Simulation summary

crystal & symmetry & case & functional & remark & substitution energy [eV] \\
\hline
TaIr & Pmma & substitutional Hf impurity at the Ta site (Hf$_\text{Ta}$) (site 1 of 2), 1 in every 12 substituted & r2SCAN+rVV10 & - & -0.32 \\
Cd$_{5}$OS$_{4}$ & I$\bar{4}$m2 & substitutional P impurity at the S site (P$_\text{S}$) (site 2 of 2), 1 in every 12 substituted & HSE06 & - & 2.66 \\
HfPdSn & P63mc & Zr substituting for Hf, 1 in 12 & r2SCAN+SOC & doubtful: it includes the strain energy of another functional's geometry & -0.36 \\
SiS2 & P21/c & Zn substituting for Si, 1 in 12 & HSE06+D3(BJ) & doubtful: it includes the strain energy of another functional's geometry & 3.69 \\
In$_{6}$Al$_{2}$N$_{5}$P$_{3}$ & P1 & substitutional Co impurity at the Al site (Co$_\text{Al}$) (next to 1 N), 1 in every 4 substituted & MACE-MPA-0 (machine-learned potential) & - & 2.00 \\
TeI$_{4}$ (tellurium tetraiodide) & P$\bar{1}$ & substitutional Sb impurity at the Te site (Sb$_\text{Te}$), 1 in every 6 substituted & r2SCAN+D3(BJ) & doubtful: it includes the strain energy of another functional's geometry & -0.27 \\
PdZn$_{8}$ & I4/mmm & substitutional Ag impurity at the Zn site (Ag$_\text{Zn}$) (next to 2 Pd and 10 Zn), 1 in every 24 substituted & HSE06 & doubtful: it includes the strain energy of another functional's geometry & -0.22 \\
FeGa5 & I4/mcm & Co substituting for Fe, 1 in 8 & PBEsol & - & -0.46 \\
Mg$_{2}$CdZnS$_{4}$ & I$\bar{4}$2m & substitutional Sb impurity at the Cd site (Sb$_\text{Cd}$), 1 in every 5 substituted & HSE06 & - & 3.35 \\
B2 C2 Hf1 Sr1 & P-3m1 & P atom occupying a C lattice site, 1 in 8 & MACE-MPA-0 (machine-learned potential) & - & 0.02 \\
Ta$_{5}$In & C2/m & substitutional Zr impurity at the Ta site (Zr$_\text{Ta}$) (site 1 of 3), 1 in every 20 substituted & HSE06 & - & -0.11 \\
Y$_{2}$PdGa & P4/mmm & substitutional Al impurity at the Ga site (Al$_\text{Ga}$), 1 in every 8 substituted & r2SCAN+SOC & doubtful: it includes the strain energy of another functional's geometry & 0.46 \\
Co$_{2}$AlSi$_{2}$ & P$\bar{3}$m1 & substitutional Ga impurity at the Si site (Ga$_\text{Si}$), 1 in every 18 substituted & PET-MAD-S 1.6 (machine-learned potential) & - & 0.53 \\
La$_{8}$PtGe$_{5}$ & I$\bar{4}$ & substitutional In impurity at the Ge site (In$_\text{Ge}$) (site 2 of 2), 1 in every 10 substituted & PET-OMAD-S (machine-learned potential) & - & 1.01 \\
silicon-III & - & Ge at a substitutional site (Ge$_\text{Si}$), 1 in every 64 substituted & LDA & doubtful: it includes the strain energy of another functional's geometry & 0.16 \\
rock-salt InAs & Fm-3m & Ge substituting for As, 1 in 16 & PET-OMAD-S (machine-learned potential) & - & 0.59 \\